DFT results

Compound	System	Method	Remark	Result
Si–O bond cleavage in Si(OH)<sub>2</sub>F-OSi(OH)<sub>3</sub> (a cluster model of SiO<sub>2</sub>) by HCl in aqueous solution	associative reaction path, 1 M etchant as a preformed complex, 3 added explicit waters	PBE0-D3(BJ)/SMD//B3LYP-D4	this method missed its lab check; the change with temperature is unreliable	log10 of the per-bond transition state theory rate in s⁻¹ at 80 °C with 1 M preformed etchant complex -1.2
one added water molecule (whole or as two hydroxyls) in amorphous In-Ga-Zn oxide (In:Ga:Zn = 1:3:2)	Fermi level at the conduction band minimum, against water vapour	HISS	a learned potential made the glass; not checked against measurements, and a related check on crystals missed; without dispersion	standard deviation over sites beside voids of the formation energy (charge 0, as two hydroxyls) 0.35 eV; standard deviation over sites beside voids of the formation energy (charge 0, as a whole molecule) 0.22 eV
an adatom of Bi on free-standing monolayer GaS	-	dielectric-dependent range-separated hybrid r2SCAN	-	charge state with the lowest formation energy at midgap E<sub>F</sub> 0.00 e; most positive stable charge state 1 e; lowest accessible stable charge state q -1 e
amorphous indium-gallium oxide (1:1 In:Ga)	In atom (bonded to 4 O; 3.20 Å from the defect) at an O vacancy holding one H (charge +1; as H on metal; the missing O was bonded to 3 In and 1 Ga; nearest metals Ga at 1.9 Å, In at 2.2 Å, In at 2.5 Å, In at 2.8 Å and In at 3.2 Å)	DFT-r2SCAN	not checked against measurements; a learned potential made the glass; without the cell's charged background, about 0.2 eV higher per unit of positive charge; with the core hole its sign may differ	In 1s XPS binding energy shift (initial-state approximation) referenced to the mean of all In sites in the defect-free film 0.29 eV; initial-state In 1s core-level binding energy shift relative to the same atom in the defect-free structure 0.07 eV